Calculated properties

| Crystal | Case | Method | Remark | Result |
|---|---|---|---|---|
| gas-phase reaction of RhCl(CO) with SiH₄ giving the oxidative-addition product RhH(SiH₃)Cl(CO) | - | collision theory for hard spheres 5 Å across | not checked against measurements; no saddle was found, and the real rate may be far lower; one step's saddle wasn't found in DFT; needs a change of spin, so may be far slower; may be far slower at low pressure | upper-bound log10 k_inf (singlet pathway, T = 100 °C, k_inf in cm3 molecule-1 s-1) -9.4; upper-bound log10 k_inf (singlet pathway, T = 200 °C, k_inf in cm3 molecule-1 s-1) -9.3; upper-bound log10 k_inf (singlet pathway, T = 300 °C, k_inf in cm3 molecule-1 s-1) -9.3; upper-bound log10 k_inf (singlet pathway, T = 400 °C, k_inf in cm3 molecule-1 s-1) -9.2 |
| gas-phase protolysis Rh(Me-amd)(CO)2 + HI → RhI(CO)2 + HMe-amd | HMe-amd: N,N'-dimethylacetamidine, Me-amd: N,N'-dimethylacetamidinate | collision-limit rate theory on PBE0-D3(BJ)//ωB97X-D3(BJ) | the same calculation in ωB97M-V missed its lab check on rates; no saddle was found, and the real rate may be far lower; the pair may be trapped as a complex | upper bound on log10(k_∞/cm³ molecule⁻¹ s⁻¹) at 100 °C -9.7; upper bound on log10(k_∞/cm³ molecule⁻¹ s⁻¹) at 200 °C -9.6; upper bound on log10(k_∞/cm³ molecule⁻¹ s⁻¹) at 300 °C -9.5; upper bound on log10(k_∞/cm³ molecule⁻¹ s⁻¹) at 400 °C -9.5 |
| gas-phase ligand-exchange reaction TaF₅ + AlI₃ → TaF₄I + AlFI₂ | - | collision-limit rate theory on PBE0-D3(BJ)//ωB97X-D3(BJ) | not checked against measurements; no saddle was found, and the real rate may be far lower | upper bound on log10(k_∞/cm³ molecule⁻¹ s⁻¹) at 100 °C -11.3; upper bound on log10(k_∞/cm³ molecule⁻¹ s⁻¹) at 200 °C -10.7; upper bound on log10(k_∞/cm³ molecule⁻¹ s⁻¹) at 300 °C -10.4; upper bound on log10(k_∞/cm³ molecule⁻¹ s⁻¹) at 400 °C -10.1 |
| the gas-phase ligand exchange HfF4 + AlH(CH3)2 → HfHF3 + Al(CH3)2F | - | collision-limit rate theory on ωB97M-V//ωB97X-D3(BJ) | not checked against measurements; no saddle was found, and the real rate may be far lower; one step's saddle wasn't found in DFT; the pair may be trapped as a complex | upper bound on log10(k_∞/cm³ molecule⁻¹ s⁻¹) at 100 °C -11.1; upper bound on log10(k_∞/cm³ molecule⁻¹ s⁻¹) at 200 °C -10.6; upper bound on log10(k_∞/cm³ molecule⁻¹ s⁻¹) at 300 °C -10.3; upper bound on log10(k_∞/cm³ molecule⁻¹ s⁻¹) at 400 °C -10.0 |
| gas-phase metathesis of AlF₃ with SiH₃N(CH₃)₂ to form Al(N(CH₃)₂)F₂ and SiH₃F | - | collision-limit rate theory on r²SCAN-D4//ωB97X-D3(BJ) | not checked against measurements; no saddle was found, and the real rate may be far lower; the pair may be trapped as a complex | upper bound on log10(k_∞/cm³ molecule⁻¹ s⁻¹) at 100 °C -9.9; upper bound on log10(k_∞/cm³ molecule⁻¹ s⁻¹) at 200 °C -9.9; upper bound on log10(k_∞/cm³ molecule⁻¹ s⁻¹) at 300 °C -9.9; upper bound on log10(k_∞/cm³ molecule⁻¹ s⁻¹) at 400 °C -9.9 |
| gas-phase proton-transfer reaction WOF₄ + HCOOH → WO(HCOO)F₃ + HF | - | collision-limit rate theory on CCSD(T)//ωB97X-D3(BJ) | the same calculation in ωB97M-V missed its lab check on rates; no saddle was found, and the real rate may be far lower | upper bound on log10(k_∞/cm³ molecule⁻¹ s⁻¹) at 100 °C -11.1; upper bound on log10(k_∞/cm³ molecule⁻¹ s⁻¹) at 200 °C -10.9; upper bound on log10(k_∞/cm³ molecule⁻¹ s⁻¹) at 300 °C -10.8; upper bound on log10(k_∞/cm³ molecule⁻¹ s⁻¹) at 400 °C -10.6 |
| the gas-phase insertion MoOF4 + SiH2 → MoO(SiH2F)F3 | - | collision theory for hard spheres 5 Å across | not checked against measurements; no saddle was found, and the real rate may be far lower; may be far slower at low pressure | upper bound on log10(k_∞/cm³ molecule⁻¹ s⁻¹) at 100 °C -9.4; upper bound on log10(k_∞/cm³ molecule⁻¹ s⁻¹) at 200 °C -9.3; upper bound on log10(k_∞/cm³ molecule⁻¹ s⁻¹) at 300 °C -9.3; upper bound on log10(k_∞/cm³ molecule⁻¹ s⁻¹) at 400 °C -9.2 |
| the gas-phase ligand exchange Ni(tmeda)Cl2 + AlH(CH3)2 → NiH(tmeda)Cl + Al(CH3)2Cl | tmeda: tetramethylethylenediamine | collision-limit rate theory on ωB97M-V//ωB97X-D3(BJ) | not checked against measurements; no saddle was found, and the real rate may be far lower; a ground state's spin is unsure | upper bound on log10(k_∞/cm³ molecule⁻¹ s⁻¹) at 100 °C -9.5; upper bound on log10(k_∞/cm³ molecule⁻¹ s⁻¹) at 200 °C -9.5; upper bound on log10(k_∞/cm³ molecule⁻¹ s⁻¹) at 300 °C -9.5; upper bound on log10(k_∞/cm³ molecule⁻¹ s⁻¹) at 400 °C -9.4 |
| gas-phase proton-transfer reaction CuI + HCOOH → Cu(HCOO) + HI | - | collision-limit rate theory on ωB97M-V//ωB97X-D3(BJ) | this method missed its lab check on rates; no saddle was found, and the real rate may be far lower | upper bound on log10(k_∞/cm³ molecule⁻¹ s⁻¹) at 100 °C -21.6; upper bound on log10(k_∞/cm³ molecule⁻¹ s⁻¹) at 200 °C -19.1; upper bound on log10(k_∞/cm³ molecule⁻¹ s⁻¹) at 300 °C -17.5; upper bound on log10(k_∞/cm³ molecule⁻¹ s⁻¹) at 400 °C -16.3 |
| gas-phase ligand-exchange reaction ZrCl₄ + AlH₃ → ZrHCl₃ + AlH₂Cl | - | collision-limit rate theory on PBE0-D3(BJ)//ωB97X-D3(BJ) | not checked against measurements; no saddle was found, and the real rate may be far lower | upper bound on log10(k_∞/cm³ molecule⁻¹ s⁻¹) at 100 °C -13.4; upper bound on log10(k_∞/cm³ molecule⁻¹ s⁻¹) at 200 °C -12.1; upper bound on log10(k_∞/cm³ molecule⁻¹ s⁻¹) at 300 °C -11.3; upper bound on log10(k_∞/cm³ molecule⁻¹ s⁻¹) at 400 °C -10.8 |
| the gas-phase ligand exchange ScBr3 + Al(CH3)2Cl → ScBr2Cl + Al(CH3)2Br | - | collision-limit rate theory on r²SCAN-D4//ωB97X-D3(BJ) | not checked against measurements; no saddle was found, and the real rate may be far lower; the pair may be trapped as a complex | upper bound on log10(k_∞/cm³ molecule⁻¹ s⁻¹) at 100 °C -9.8; upper bound on log10(k_∞/cm³ molecule⁻¹ s⁻¹) at 200 °C -9.7; upper bound on log10(k_∞/cm³ molecule⁻¹ s⁻¹) at 300 °C -9.7; upper bound on log10(k_∞/cm³ molecule⁻¹ s⁻¹) at 400 °C -9.6 |
| gas-phase abstraction Si(CH3)3(N(CH3)2) + OH → Si(CH3)3(N(CH2)(CH3)) + H2O | - | collision theory for hard spheres 5 Å across | not checked against measurements; no saddle was found, and the real rate may be far lower | upper bound on log10(k_∞/cm³ molecule⁻¹ s⁻¹) at 100 °C -9.2; upper bound on log10(k_∞/cm³ molecule⁻¹ s⁻¹) at 200 °C -9.2; upper bound on log10(k_∞/cm³ molecule⁻¹ s⁻¹) at 300 °C -9.1; upper bound on log10(k_∞/cm³ molecule⁻¹ s⁻¹) at 400 °C -9.1 |
| gas-phase ligand-exchange reaction HfI₄ + BH₃ → HfHI₃ + BH₂I | - | collision-limit rate theory on ωB97M-V//ωB97X-D3(BJ) | not checked against measurements; no saddle was found, and the real rate may be far lower | upper bound on log10(k_∞/cm³ molecule⁻¹ s⁻¹) at 100 °C -23.3; upper bound on log10(k_∞/cm³ molecule⁻¹ s⁻¹) at 200 °C -19.8; upper bound on log10(k_∞/cm³ molecule⁻¹ s⁻¹) at 300 °C -17.6; upper bound on log10(k_∞/cm³ molecule⁻¹ s⁻¹) at 400 °C -16.0 |
| MoCl₄ + Al(N(CH₃)₂)3 → Mo(N(CH₃)₂)Cl₃ + Al(N(CH₃)₂)2Cl (ligand exchange, gas phase) | - | collision theory for hard spheres 5 Å across | not checked against measurements; no saddle was found, and the real rate may be far lower; the pair may be trapped as a complex | upper bound on log10(k_∞/cm³ molecule⁻¹ s⁻¹) at 100 °C -9.6; upper bound on log10(k_∞/cm³ molecule⁻¹ s⁻¹) at 200 °C -9.6; upper bound on log10(k_∞/cm³ molecule⁻¹ s⁻¹) at 300 °C -9.6; upper bound on log10(k_∞/cm³ molecule⁻¹ s⁻¹) at 400 °C -9.5 |
| the gas-phase ligand exchange GaF3 + Al(CH3)2Cl → GaClF2 + Al(CH3)2F | - | collision theory for hard spheres 5 Å across | not checked against measurements; no saddle was found, and the real rate may be far lower; the pair may be trapped as a complex | upper bound on log10(k_∞/cm³ molecule⁻¹ s⁻¹) at 100 °C -9.5; upper bound on log10(k_∞/cm³ molecule⁻¹ s⁻¹) at 200 °C -9.5; upper bound on log10(k_∞/cm³ molecule⁻¹ s⁻¹) at 300 °C -9.4; upper bound on log10(k_∞/cm³ molecule⁻¹ s⁻¹) at 400 °C -9.4 |
| gas-phase reaction of Pt(CH₃)₂ with SiH₄ giving the oxidative-addition product PtH(SiH₃)(CH₃)₂ | - | collision theory for hard spheres 5 Å across | not checked against measurements; no saddle was found, and the real rate may be far lower; may be far slower at low pressure | upper bound on log10(k_∞/cm³ molecule⁻¹ s⁻¹) at 100 °C -9.4; upper bound on log10(k_∞/cm³ molecule⁻¹ s⁻¹) at 200 °C -9.3; upper bound on log10(k_∞/cm³ molecule⁻¹ s⁻¹) at 300 °C -9.3; upper bound on log10(k_∞/cm³ molecule⁻¹ s⁻¹) at 400 °C -9.3 |
| gas-phase oxidative addition Ir(EtCp) + CH3CH2I → Ir(C2H5)(EtCp)I | - | collision theory for hard spheres 5 Å across | not checked against measurements; no saddle was found, and the real rate may be far lower; needs a change of spin, so may be far slower; may be far slower at low pressure; backside and radical paths weren't searched | upper-bound log10 k_inf (singlet pathway, T = 100 °C, k_inf in cm3 molecule-1 s-1) -9.7; upper-bound log10 k_inf (singlet pathway, T = 200 °C, k_inf in cm3 molecule-1 s-1) -9.6; upper-bound log10 k_inf (singlet pathway, T = 300 °C, k_inf in cm3 molecule-1 s-1) -9.6; upper-bound log10 k_inf (singlet pathway, T = 400 °C, k_inf in cm3 molecule-1 s-1) -9.5 |
| gas-phase ligand exchange SiH3N(CH3)2 + AlI3 → SiH3I + Al(N(CH3)2)I2 | - | collision-limit rate theory on ωB97M-V//ωB97X-D3(BJ) | not checked against measurements; no saddle was found, and the real rate may be far lower; the pair may be trapped as a complex | upper bound on log10(k_∞/cm³ molecule⁻¹ s⁻¹) at 100 °C -11.9; upper bound on log10(k_∞/cm³ molecule⁻¹ s⁻¹) at 200 °C -11.5; upper bound on log10(k_∞/cm³ molecule⁻¹ s⁻¹) at 300 °C -11.2; upper bound on log10(k_∞/cm³ molecule⁻¹ s⁻¹) at 400 °C -11.0 |
| gas-phase reaction MoH2Cp2 + Si(OSiH3)3 → MoHCp2 + SiH(OSiH3)3 | second reactant: a molecular model of an E′ centre, which is a threefold Si with an unpaired electron; surface modeled: silica | collision theory for hard spheres 5 Å across | not checked against measurements; no saddle was found, and the real rate may be far lower | upper bound on log10(k_∞/cm³ molecule⁻¹ s⁻¹) at 100 °C -9.6; upper bound on log10(k_∞/cm³ molecule⁻¹ s⁻¹) at 200 °C -9.6; upper bound on log10(k_∞/cm³ molecule⁻¹ s⁻¹) at 300 °C -9.6; upper bound on log10(k_∞/cm³ molecule⁻¹ s⁻¹) at 400 °C -9.5 |
| the gas-phase oxidative addition CoCp(CO) + HCl → CoHCpCl(CO) | - | collision-limit rate theory on CCSD(T)//ωB97X-D3(BJ) | the same calculation in ωB97M-V missed its lab check on rates; no saddle was found, and the real rate may be far lower; a large T1 diagnostic; a species has a lower, rearranged form; one step's saddle wasn't found in DFT; needs a change of spin, so may be far slower; may be far slower at low pressure | upper-bound log10 k_inf (singlet pathway, T = 100 °C, k_inf in cm3 molecule-1 s-1) -9.4; upper-bound log10 k_inf (singlet pathway, T = 200 °C, k_inf in cm3 molecule-1 s-1) -9.3; upper-bound log10 k_inf (singlet pathway, T = 300 °C, k_inf in cm3 molecule-1 s-1) -9.3; upper-bound log10 k_inf (singlet pathway, T = 400 °C, k_inf in cm3 molecule-1 s-1) -9.3 |
| the gas-phase insertion CuCl + SiF2 → Cu(SiClF2) | - | collision theory for hard spheres 5 Å across | not checked against measurements; no saddle was found, and the real rate may be far lower; may be far slower at low pressure | upper bound on log10(k_∞/cm³ molecule⁻¹ s⁻¹) at 100 °C -9.5; upper bound on log10(k_∞/cm³ molecule⁻¹ s⁻¹) at 200 °C -9.4; upper bound on log10(k_∞/cm³ molecule⁻¹ s⁻¹) at 300 °C -9.4; upper bound on log10(k_∞/cm³ molecule⁻¹ s⁻¹) at 400 °C -9.3 |
| gas-phase protolysis Ir(acac)(cod) + CH3OH → Ir(CH3O)(cod) + Hacac | Hacac: acetylacetone (enol), acac: acetylacetonate, cod: 1,5-cyclooctadiene | collision-limit rate theory on PBE0-D3(BJ)//ωB97X-D3(BJ) | the same calculation in ωB97M-V missed its lab check on rates; no saddle was found, and the real rate may be far lower | upper bound on log10(k_∞/cm³ molecule⁻¹ s⁻¹) at 100 °C -27.6; upper bound on log10(k_∞/cm³ molecule⁻¹ s⁻¹) at 200 °C -23.3; upper bound on log10(k_∞/cm³ molecule⁻¹ s⁻¹) at 300 °C -20.6; upper bound on log10(k_∞/cm³ molecule⁻¹ s⁻¹) at 400 °C -18.6 |
| gas-phase reaction HN(CH3)2 + Si(O)(OSiH3)3 → CH3NHCH2 + Si(OH)(OSiH3)3 | second reactant: a molecular model of a non-bridging oxygen, which is an Si-O radical; surface modeled: silica | collision theory for hard spheres 5 Å across | not checked against measurements; no saddle was found, and the real rate may be far lower | upper bound on log10(k_∞/cm³ molecule⁻¹ s⁻¹) at 100 °C -9.4; upper bound on log10(k_∞/cm³ molecule⁻¹ s⁻¹) at 200 °C -9.4; upper bound on log10(k_∞/cm³ molecule⁻¹ s⁻¹) at 300 °C -9.3; upper bound on log10(k_∞/cm³ molecule⁻¹ s⁻¹) at 400 °C -9.3 |
| the gas-phase ligand exchange Al(CH3)2Cl + SiH3N(CH3)2 → Al(N(CH3)2)(CH3)2 + SiH3Cl | - | collision-limit rate theory on CCSD(T)//ωB97X-D3(BJ) | not checked against measurements; no saddle was found, and the real rate may be far lower | upper bound on log10(k_∞/cm³ molecule⁻¹ s⁻¹) at 100 °C -15.4; upper bound on log10(k_∞/cm³ molecule⁻¹ s⁻¹) at 200 °C -14.3; upper bound on log10(k_∞/cm³ molecule⁻¹ s⁻¹) at 300 °C -13.7; upper bound on log10(k_∞/cm³ molecule⁻¹ s⁻¹) at 400 °C -13.2 |
| protolytic cleavage of a ligand from ScCl₃ by (CH₃)₂NNH₂ yielding Sc(CH₃N(CH₃)NH)Cl₂ and HCl in the gas phase | - | collision-limit rate theory on ωB97M-V//ωB97X-D3(BJ) | this method missed its lab check on rates; no saddle was found, and the real rate may be far lower; the pair may be trapped as a complex | upper bound on log10(k_∞/cm³ molecule⁻¹ s⁻¹) at 100 °C -12.2; upper bound on log10(k_∞/cm³ molecule⁻¹ s⁻¹) at 200 °C -11.8; upper bound on log10(k_∞/cm³ molecule⁻¹ s⁻¹) at 300 °C -11.5; upper bound on log10(k_∞/cm³ molecule⁻¹ s⁻¹) at 400 °C -11.3 |
| gas-phase reaction of Ru(CO)₃ with HCl giving the oxidative-addition product RuHCl(CO)₃ | - | collision theory for hard spheres 5 Å across | not checked against measurements; no saddle was found, and the real rate may be far lower; may be far slower at low pressure | upper bound on log10(k_∞/cm³ molecule⁻¹ s⁻¹) at 100 °C -9.4; upper bound on log10(k_∞/cm³ molecule⁻¹ s⁻¹) at 200 °C -9.3; upper bound on log10(k_∞/cm³ molecule⁻¹ s⁻¹) at 300 °C -9.3; upper bound on log10(k_∞/cm³ molecule⁻¹ s⁻¹) at 400 °C -9.3 |
| gas-phase ligand-exchange reaction MoO₂I₂ + Al(CH₃)₂Cl → MoO₂ClI + Al(CH₃)₂I | - | collision-limit rate theory on PW6B95-D3(BJ)//ωB97X-D3(BJ) | not checked against measurements; no saddle was found, and the real rate may be far lower | upper bound on log10(k_∞/cm³ molecule⁻¹ s⁻¹) at 100 °C -11.6; upper bound on log10(k_∞/cm³ molecule⁻¹ s⁻¹) at 200 °C -11.1; upper bound on log10(k_∞/cm³ molecule⁻¹ s⁻¹) at 300 °C -10.7; upper bound on log10(k_∞/cm³ molecule⁻¹ s⁻¹) at 400 °C -10.5 |
| gas-phase ligand-exchange reaction CuCl + Al(CH₃)₃ → Cu(CH₃) + Al(CH₃)₂Cl | - | collision theory for hard spheres 5 Å across | not checked against measurements; no saddle was found, and the real rate may be far lower; the pair may be trapped as a complex | upper bound on log10(k_∞/cm³ molecule⁻¹ s⁻¹) at 100 °C -9.5; upper bound on log10(k_∞/cm³ molecule⁻¹ s⁻¹) at 200 °C -9.4; upper bound on log10(k_∞/cm³ molecule⁻¹ s⁻¹) at 300 °C -9.4; upper bound on log10(k_∞/cm³ molecule⁻¹ s⁻¹) at 400 °C -9.3 |
| gas-phase protolysis Cu(Me-amd) + CH3OH → Cu(CH3O) + HMe-amd | HMe-amd: N,N'-dimethylacetamidine, Me-amd: N,N'-dimethylacetamidinate | collision-limit rate theory on ωB97M-V//ωB97X-D3(BJ) | this method missed its lab check on rates; no saddle was found, and the real rate may be far lower; the pair may be trapped as a complex | upper bound on log10(k_∞/cm³ molecule⁻¹ s⁻¹) at 100 °C -16.2; upper bound on log10(k_∞/cm³ molecule⁻¹ s⁻¹) at 200 °C -14.6; upper bound on log10(k_∞/cm³ molecule⁻¹ s⁻¹) at 300 °C -13.5; upper bound on log10(k_∞/cm³ molecule⁻¹ s⁻¹) at 400 °C -12.7 |
| gas-phase reaction MoF6 + Si(NH2)3 → MoF5 + SiF(NH2)3 | second reactant: a molecular model of a K centre, which is a threefold Si with an unpaired electron; surface modeled: silicon nitride | collision theory for hard spheres 5 Å across | not checked against measurements; no saddle was found, and the real rate may be far lower; the pair has a much lower bound form, so the molecule may stay on the site instead | upper bound on log10(k_∞/cm³ molecule⁻¹ s⁻¹) at 100 °C -9.5; upper bound on log10(k_∞/cm³ molecule⁻¹ s⁻¹) at 200 °C -9.5; upper bound on log10(k_∞/cm³ molecule⁻¹ s⁻¹) at 300 °C -9.4; upper bound on log10(k_∞/cm³ molecule⁻¹ s⁻¹) at 400 °C -9.4 |
| gas-phase ligand-exchange reaction TiBr₄ + Al(CH₃)₂Cl → TiBr₃Cl + Al(CH₃)₂Br | - | collision-limit rate theory on ωB97M-V//ωB97X-D3(BJ) | not checked against measurements; no saddle was found, and the real rate may be far lower | upper bound on log10(k_∞/cm³ molecule⁻¹ s⁻¹) at 100 °C -9.7; upper bound on log10(k_∞/cm³ molecule⁻¹ s⁻¹) at 200 °C -9.6; upper bound on log10(k_∞/cm³ molecule⁻¹ s⁻¹) at 300 °C -9.6; upper bound on log10(k_∞/cm³ molecule⁻¹ s⁻¹) at 400 °C -9.5 |
| protolytic cleavage of a ligand from AlF₃ by (CH₃)₂NNH₂ yielding Al(CH₃N(CH₃)NH)F₂ and HF in the gas phase | - | collision-limit rate theory on ωB97M-V//ωB97X-D3(BJ) | this method missed its lab check on rates; no saddle was found, and the real rate may be far lower; the pair may be trapped as a complex | upper bound on log10(k_∞/cm³ molecule⁻¹ s⁻¹) at 100 °C -17.9; upper bound on log10(k_∞/cm³ molecule⁻¹ s⁻¹) at 200 °C -16.3; upper bound on log10(k_∞/cm³ molecule⁻¹ s⁻¹) at 300 °C -15.1; upper bound on log10(k_∞/cm³ molecule⁻¹ s⁻¹) at 400 °C -14.3 |